At the DFT (r2SCAN) level, orthorhombic HfTi5Co4Li6 [Amm2, no. 38] shows a Ti–neighbour distance averaged over the 12 closest atoms of 2.779 Å. According to DFT (r2SCAN), orthorhombic ScHfZr2Ti4 [Amm2, no. 38] has a Ti–neighbour distance averaged over the 12 closest atoms of 3.051 Å. According to DFT (r2SCAN), orthorhombic Zr5Ti3Au2Ag2 [Imm2, no. 44] has a Ti–neighbour distance averaged over the 12 closest atoms of 3.036 Å. At the DFT (r2SCAN) level, Ta2TiNi3Al18 [C2] shows a Ti–neighbour distance averaged over the 12 closest atoms of 2.811 Å and a Ta–neighbour distance averaged over the 12 closest atoms of 2.787 Å. At the DFT (r2SCAN) level, monoclinic TaTi2Ni3Al18 [C2, no. 5] shows a Ti–neighbour distance averaged over the 12 closest atoms of 2.788 Å and a Ta–neighbour distance averaged over the 12 closest atoms of 2.784 Å. According to DFT (r2SCAN), orthorhombic Ta3TiRu4Ni4Pt4 [Immm, no. 71] has a Ti–neighbour distance averaged over the 12 closest atoms of 2.698 Å.